DFT results

* AgCu2Pd5Ca2 (P4/mbm, no. 127): r2SCAN ratio of absorption cross-section to particle volume for a small sphere suspended in water at wavelengths of 400 to 700 nm 18 μm²/μm³, ratio of absorption cross-section to particle volume for a small sphere suspended in water at wavelengths of 700 to 1350 nm 5.1 μm²/μm³